First-principles data

- Ga2O3/Ge interface: dielectric-dependent PBE0 (remark: a learned potential made the glass; this method failed its lab check) computed insulator gap 4.686 eV
- Ti0.9Sr0.1O1.9/GaN interface: dielectric-dependent PBE0 (remark: a learned potential made the glass) computed insulator gap 4.626 eV
- amorphous Mg0.9Sc0.1O1.05 on GaN: dielectric-dependent PBE0 (remark: a learned potential made the glass) computed insulator gap 5.619 eV
- Hf0.6Sc0.4O1.31N0.33/4H-SiC interface: dielectric-dependent PBE0 (remark: a learned potential made the glass) computed insulator gap 4.583 eV
- amorphous HfO2 on SiGe3: dielectric-dependent PBE0 (remark: a learned potential made the glass; this method failed its lab check) computed insulator gap 6.232 eV
- TixSi1−xO2 (x = 0.7)/4H-SiC interface: dielectric-dependent PBE0 (remark: a learned potential made the glass) computed insulator gap 5.903 eV
- amorphous Si0.6Al0.4O1.8 on GaN: dielectric-dependent PBE0 (remark: a learned potential made the glass) computed insulator gap 8.708 eV
- Zn0.6Ti0.4O1.4/4H-SiC interface: dielectric-dependent PBE0 (remark: a learned potential made the glass) computed insulator gap 4.801 eV
- Lu2O3/Ge interface: dielectric-dependent PBE0 (remark: a learned potential made the glass; this method failed its lab check) computed insulator gap 5.494 eV
- ZrO2/SiGe interface: dielectric-dependent PBE0 (remark: a learned potential made the glass; this method failed its lab check) computed insulator gap 5.448 eV
- amorphous Si0.8Al0.2N1.27 on GaN: dielectric-dependent PBE0 (remark: a learned potential made the glass) computed insulator gap 4.904 eV
- Hf0.5Zr0.5O1.45N0.36/Si interface: dielectric-dependent PBE0 (remark: a learned potential made the glass; this method failed its lab check) computed insulator gap 4.312 eV